We ran DFT (PBEsol) on Sr5CaO6(010) (C2/m) (d_slab = 5.4 Å) and found that its electron affinity χ is 1.66 eV.
We ran HSE06 hybrid DFT on Cu_i^{0} in CuAlSnSe4 (Imma) (28-atom cell, chemical potentials of the pure elements) (remark: doubtful: it includes the strain energy of another functional's geometry) and found that its ΔE_f is 0.46 eV.
When CaTiS3 (I4/mcm) is calculated with r2SCAN meta-GGA, the average volume per atom is 20.2 A^3/atom.
When InBP2(11-20) (P3m1) (d_slab = 7.2 Å) is calculated with r2SCAN meta-GGA, the ionisation energy is 5.20 eV.